DFT results

Q: What does r2SCAN give for a neutral Sr vacancy in Sr6GaN5 (P63/mcm) (Sr-rich)?
A: The formation energy before relaxation is 5.90 eV.

Q: What does r2SCAN give for a neutral Zn vacancy in ZnO2 (Pa-3) (Zn-rich)?
A: The formation energy before relaxation is 5.21 eV and the change in total magnetic moment is 0.0 μ_B.

Q: What does r2SCAN give for V_Li^{×} in cation-ordered rocksalt Li3NbO4 (Li-rich)?
A: The formation energy before relaxation is 5.75 eV and the change in total magnetic moment is 0.8 μ_B.

Task: estimate the r2SCAN result for a neutral O vacancy in Ca3Ga3TaSi2O14 (P321) (site 6g at 0.08 0.23 0.24, O-rich).
Answer: formation energy before relaxation 5.83 eV and change in total magnetic moment 0.0 μ_B

Q: What does r²SCAN+U give for V_Ni^{×} in Ni3 O8 (R-3, #148) (Ni-rich)?
A: The formation energy before relaxation is 3.33 eV and the change in total magnetic moment is 3.2 μ_B.

Q: What does r2SCAN give for a neutral O vacancy in Mg30CdZnO32 (P4/mmm) (site 2h at 0.5 0.5 0.26, O-rich)?
A: The formation energy before relaxation is 6.05 eV and the change in total magnetic moment is 0.0 μ_B.

Task: estimate the r²SCAN+rVV10 result for V_Bi^{×} in α-Bi2O2(SeO3) (site 4c at 0.38 0.25 0.47, Bi-rich).
Answer: formation energy before relaxation 8.56 eV and change in total magnetic moment 1 μ_B

Task: estimate the r2SCAN result for a neutral Sn vacancy in Ir6Sn5B2 (P-62m) (site 3g at 0.6 0 0.5, Sn-rich).
Answer: formation energy before relaxation 2.17 eV and change in total magnetic moment 0.0 μ_B

Task: estimate the r2SCAN result for V_Ni^{×} in Ga3 Ni2 (P-3m1, #164) (Ni-rich).
Answer: formation energy before relaxation 1.36 eV and change in total magnetic moment 0.0 μ_B

Task: estimate the r2SCAN result for V_C^{×} in beta-Mn-type Mo3Al2C (C-rich).
Answer: formation energy before relaxation 1.00 eV and change in total magnetic moment 0.0 μ_B

Q: What does r2SCAN give for a neutral Al vacancy in Y2AlGe3 (Pnma) (Al-rich)?
A: The formation energy before relaxation is 0.95 eV.

Q: What does r2SCAN give for a neutral Mg vacancy in Mg2TiO4 (P4122) (site 4a at 0 0.25 0, Mg-rich)?
A: The formation energy before relaxation is 10.10 eV and the change in total magnetic moment is 2 μ_B.

Q: What does r2SCAN give for a neutral O vacancy in Mg6GaO8 (Fm-3m) (site 24e at 0.23 0 0, O-rich)?
A: The formation energy before relaxation is 2.55 eV and the change in total magnetic moment is -2 μ_B.

Q: What does r2SCAN give for V_Pt^{×} in Pt1 Tm2 (Pnma, #62) (Pt-rich)?
A: The formation energy before relaxation is 4.44 eV and the net magnetic moment change without the 4f contribution is 0.0 μ_B.

Task: estimate the r2SCAN result for V_O^{×} in La1 O4 Ta1 (Cmc2_1, #36) (site 4a at 0 0.09 0.58, O-rich).
Answer: formation energy before relaxation 6.67 eV and change in total magnetic moment 0.0 μ_B

Task: estimate the r2SCAN result for V_N^{×} in Hf1 N5 Sc4 (Immm, #71) (site 4j at 0.5 0 0.3, N-rich).
Answer: formation energy before relaxation 4.89 eV and change in total magnetic moment 0.0 μ_B

Task: estimate the r2SCAN result for a neutral Cr vacancy in LaCrSe3 (Pnma) (Cr-rich).
Answer: formation energy before relaxation 3.47 eV and change in total magnetic moment 4.2 μ_B

Q: What does r2SCAN give for V_Au^{×} in Ag1 Au9 In2 (P4/mmm, #123) (site 2e at 0 0.5 0.5, Au-rich)?
A: The formation energy before relaxation is 0.17 eV and the change in total magnetic moment is 0.0 μ_B.

Task: estimate the r2SCAN result for V_Ga^{×} in Ga3 Pd7 (C2/m, #12) (site 4i at 0.19 0 0.16, Ga-rich).
Answer: formation energy before relaxation 2.63 eV and change in total magnetic moment 0.0 μ_B

Task: estimate the r2SCAN result for V_Nb^{×} in Al1 Ba2 Nb1 O6 (Fm-3m, #225) (Nb-rich).
Answer: formation energy before relaxation 18.59 eV and change in total magnetic moment 1 μ_B

Task: estimate the r2SCAN result for V_Ir^{×} in iridarsenite (IrAs2) (Ir-rich).
Answer: formation energy before relaxation 4.74 eV and change in total magnetic moment 1 μ_B

Q: What does r2SCAN give for V_O^{×} in orthorhombic WO3 (Pbcn, #60) (site 8d at 0.22 0.49 0.01, O-rich)?
A: The formation energy before relaxation is 6.23 eV and the change in total magnetic moment is 0.0 μ_B.

Task: estimate the r2SCAN result for V_Ru^{×} in K2NiF4-type Sr2RuO4 (Ru-rich).
Answer: formation energy before relaxation 5.33 eV and change in total magnetic moment 2 μ_B

Q: What does r2SCAN give for V_Rh^{×} in Nb1 Rh9 Ta2 (P4/mmm, #123) (site 1c at 0.5 0.5 0, Rh-rich)?
A: The formation energy before relaxation is 2.96 eV and the change in total magnetic moment is 0.0 μ_B.

Q: What does r2SCAN give for V_C^{×} in C3 Cs1 Mn1 N3 S3 (P2_1/c, #14) (site 4e at 0.04 0.6 0.08, C-rich)?
A: The formation energy before relaxation is 5.11 eV and the change in total magnetic moment is 2 μ_B.

Q: What does r2SCAN give for a neutral La vacancy in LaIrIn5 (P4/mmm) (La-rich)?
A: The formation energy before relaxation is 3.43 eV and the change in total magnetic moment is 0.0 μ_B.

Q: What does r²SCAN+rVV10 give for V_Sr^{×} in Ga1 Sr2 Te5 Y1 (Cmc2_1, #36) (site 4a at 0 0.12 0, Sr-rich)?
A: The formation energy before relaxation is 6.11 eV.

Task: estimate the r2SCAN result for a neutral Nb vacancy in HfNb2Si2 (P4/mbm) (Nb-rich).
Answer: formation energy before relaxation 3.77 eV and change in total magnetic moment 0.0 μ_B

Q: What does r2SCAN give for V_P^{×} in Ca3 In1 P3 (Pnma, #62) (site 4c at 0.05 0.25 0.37, P-rich)?
A: The formation energy before relaxation is 2.93 eV.

Task: estimate the r2SCAN result for V_Mn^{×} in C6 Mn23 (Fm-3m, #225) (site 4a at 0 0 0, Mn-rich).
Answer: formation energy before relaxation 0.36 eV and change in total magnetic moment 6 μ_B

Q: What does r2SCAN give for V_Mg^{×} in Ca2 Mg1 Zn5 (Cmcm, #63) (Mg-rich)?
A: The formation energy before relaxation is 0.64 eV.

Task: estimate the r2SCAN result for V_Zn^{×} in As1 O1 Y1 Zn1 (P4/nmm, #129) (Zn-rich).
Answer: formation energy before relaxation 1.51 eV and change in total magnetic moment 0.0 μ_B